Simulation summary

According to HSE, Si on C's site near the interface of nitrided SiO2 on the polar faces of 4H-SiC (0.4 Å into the 4H-SiC from interface 2, the C face, (000-1), of 4H-SiC against nitrided SiO2, at a site bonded to 1 O + 3 Si) (remark: one site in one model; one charge is only metastable; includes a wider rearrangement of the stack; not converged with the cell's size; this method missed its lab check; includes rebonding) has a vertical +2 → +1 trap level referenced to the VBM of 4H-SiC of 1.72 eV, a structural relaxation energy after vertical charging, q = +2 to q = +1 of 1.90 eV and a ΔQ (+2/+1) of 14.4 amu^½ Å.